compound, space group, method, excess of the smallest direct bandgap over the fundamental bandgap at the DD-r2SCANH level [eV]
orthorhombic LiSi5BO12, C2221, DD-r²SCANH, 0.00
spinel lithium molybdate, -, DD-r²SCANH with spin-orbit coupling, 0.05
hexagonal CsScO2, P63/mmc, DD-r²SCANH with spin-orbit coupling, 0.62
orthorhombic LiYTiO4, Pnma, DD-r²SCANH with spin-orbit coupling, 0.08
monoclinic TlBiO2, P21/m, DD-r²SCANH with spin-orbit coupling, 0.78
TlGaF4, Pnma, DD-r²SCANH with spin-orbit coupling, 0.00
cubic NaTl2ScF6, Fm-3m, DD-r²SCANH with spin-orbit coupling, 0.00
cristobalite-type boron arsenate, I-4, DD-r²SCANH with spin-orbit coupling, 0.41
delafossite copper gallium oxide, -, DD-r²SCANH with spin-orbit coupling, 1.30
rhombohedral Sr2AuO2I, R-3m, DD-r²SCANH with spin-orbit coupling, 0.47
β-lithium orthotantalate, -, DD-r²SCANH with spin-orbit coupling, 0.08
β-tantalum oxynitride, -, DD-r²SCANH with spin-orbit coupling, 0.22
stolzite (lead tungstate), -, DD-r²SCANH with spin-orbit coupling, 0.12
orthorhombic MgAlBO4, Pnma, DD-r²SCANH, 0.07
orthorhombic TlVO2(TeO3), Pna21, DD-r²SCANH with spin-orbit coupling, 0.02
P2O5, Fdd2, DD-r²SCANH, 0.00
trigonal RbGaMo2O8, P-3m1, DD-r²SCANH with spin-orbit coupling, 0.05
orthorhombic RbLiO, Pnma, DD-r²SCANH with spin-orbit coupling, 0.06
γ-lithium metaborate, -, DD-r²SCANH, 0.05
monoclinic lithium hafnate, C2/c, DD-r²SCANH with spin-orbit coupling, 0.12
monoclinic Cu2ZnGeO4, P2/c, DD-r²SCANH with spin-orbit coupling, 0.11
monoclinic Rb4CuCl5, C2/m, DD-r²SCANH with spin-orbit coupling, 0.06
monoclinic cesium ditungstate, C2/c, DD-r²SCANH with spin-orbit coupling, 0.01
monoclinic CaSbO2I, P21/m, DD-r²SCANH with spin-orbit coupling, 0.73
2H-MoS2, P63/mmc, DD-r²SCANH with spin-orbit coupling, 0.63
orthorhombic cesium tantalate, Pbcm, DD-r²SCANH with spin-orbit coupling, 0.04
orthorhombic beryllium silicon nitride, Pna21, DD-r²SCANH, 0.19
rhombohedral RbAgCl2, R-3m, DD-r²SCANH with spin-orbit coupling, 0.33
monoclinic SrCa3O4, C2/m, DD-r²SCANH with spin-orbit coupling, 0.30
xenotime YPO4, I41/amd, DD-r²SCANH with spin-orbit coupling, 0.16
hexagonal HgZnO2, P63/mmc, DD-r²SCANH with spin-orbit coupling, 0.05
tetragonal Li2RaBaH6, P4/mmm, DD-r²SCANH with spin-orbit coupling, 0.57